DFT (PBEsol) run on AlBAs2 [P-4m2] (remark: doubtful: the cell and its end members may not have kept one structure) finished: energy of mixing from AlAs and BAs in the F-43m structure = 218.8 meV/atom
DFT (PBE) run on Al3BAs4 [P-43m] (remark: doubtful: it includes the strain energy of another functional's geometry) finished: energy of mixing from AlAs and BAs in the F-43m structure = 132.4 meV/atom